DFT results

The In_{Ga} defect in Mg2Pt3Ga2 (space group R-3m) (on 1 of 14 sublattice sites) was studied in r2SCAN+D3(BJ), where its average DOS within approximately ±0.4 eV of the Fermi level equals 0.223 states/eV per atom. Ba2MoWO6 (space group Fm-3m) was studied in DFT (r2SCAN), where its average DOS within approximately ±0.4 eV of the Fermi level equals 0.195 states/eV per atom and its maximum site-projected spin moment equals 1.932 Bohr magnetons. The neutral V_{Co} defect (site 3 of 3) in Co5Ge (space group Cmmm) (36 atoms per supercell) was studied in HSE12 (remark: doubtful: the cells may be in different spin or electronic states, so their differences needn't come from the stated change), where its average DOS within approximately ±0.4 eV of the Fermi level equals 0.147 states/eV per atom, its spin polarization near EF equals 59.32 %, its net spin magnetization integrated over the cell equals 52.9 Bohr magnetons and its maximum site-projected spin moment equals 2.291 Bohr magnetons. Within DFT (PBEsol), the neutral N_{C} defect in Ta3Nb2CN4 (space group P3m1) (40 atoms per supercell) is found to have an average DOS within approximately ±0.4 eV of the Fermi level of 0.274 states/eV per atom.